DFT results

Langmuir–Hinshelwood step ZnF(a) + H(a) → Zn(a) + HF(a) on the (0001) face of Ru by RPBE//rev-vdW-DF2 (remark: the saddle is only one stage's, and another may be higher; DFT didn't follow the whole path) -> activation barrier from the separately adsorbed reactants 1.21 eV
reaction C2H4* + O* → CH2CH* + OH* on the Mo(110) surface by r2SCAN+rVV10//rev-vdW-DF2 (remark: the same calculation in rev-vdW-DF2 missed its lab check) -> activation barrier from the separately adsorbed reactants 1.51 eV